r2SCAN+rVV10 predicts that hexagonal CrSb(10-10) on an orthorhombic BaCu2Se2(100) substrate (remark: this method failed a lab check: work of separation) has an ideal work of separation (W_sep) of 1.38 J m⁻².
a dielectric-dependent hybrid+SOC gives the Sr0.5Pb0.5Zr0.75Sn0.25O3–Ba0.5Sr0.5HfO3 heterointerface, strained to SrHf0.75Ti0.25O3 (001) a valence band lineup (Sr0.5Pb0.5Zr0.75Sn0.25O3 measured from Ba0.5Sr0.5HfO3) of 1.21 eV, a calculated bandgap of Sr0.5Pb0.5Zr0.75Sn0.25O3 of 4.18 eV and a calculated bandgap of Ba0.5Sr0.5HfO3 of 6.00 eV.
r2SCAN+rVV10 gives fcc Au(111) on an orthorhombic Pd3B(001) substrate an ideal work of separation (W_sep) of 2.54 J m⁻², a shortest nearest-neighbour distance across the interface of 2.22 angstrom and a Φ(Au) − Φ(Pd3B) of 0.297 eV.
a dielectric-dependent hybrid+SOC predicts that the La0.5Y0.5Al0.75Sc0.25O3–KTaO3 heterointerface, strained to SrTiO3 (001) has a valence band lineup (La0.5Y0.5Al0.75Sc0.25O3 measured from KTaO3) of 0.0618 eV, a calculated bandgap of La0.5Y0.5Al0.75Sc0.25O3 of 6.89 eV and a calculated bandgap of KTaO3 of 3.85 eV.
HSE06+SOC predicts that the In0.75Al0.25As0.75Sb0.25–GaSb heterointerface, strained to GaSb (001) has a conduction band lineup (GaSb measured from In0.75Al0.25As0.75Sb0.25) of 0.528 eV, a valence band lineup (In0.75Al0.25As0.75Sb0.25 measured from GaSb) of -0.469 eV, a calculated bandgap of In0.75Al0.25As0.75Sb0.25 of 0.531 eV and a calculated bandgap of GaSb of 0.589 eV.
r2SCAN+rVV10 predicts that trigonal V6C5(10-12) on an orthorhombic CrB(021) substrate has an ideal work of separation (W_sep) of 5.52 J m⁻², a shortest nearest-neighbour distance across the interface of 1.65 angstrom and a Φ(V6C5) − Φ(CrB) of 0.215 eV.
r2SCAN+rVV10 predicts that Fm-3m Pd(100) on I4/mcm TlInSe2(100) (remark: this method failed a lab check: work of separation) has an ideal work of separation (W_sep) of 1.92 J m⁻².
DFT-r2SCAN predicts that Sc3Al on amorphous HfO2 (remark: a learned potential made the glass) has a work function Φ of the detached electrode of 3.14 eV and an unrelaxed work of separation of 4.01 J m⁻².